Calculated properties

vdW-DF-cx run on C1 Hf1 N1 Nb1 in P4/mmm finished: calculated band-gap energy = 0.0 eV
r2SCAN meta-GGA run on ordered Zn0.5Hg0.5Se0.5Te0.5 in R3m, (11-20) face, film 6.4 angstroms in thickness finished: E_vac − E_CBM = 4.0 eV